First-principles data

When CoCp(CO)2 adsorbed on Ru(0001), with a full layer of H in fcc hollows (not dissociated, surface concentration 0.99E14 cm-2) is calculated with r²SCAN+rVV10, the shortest adsorbate-surface H(ads)···Ru(surf) contact (non-bonded) is 3.14 Å.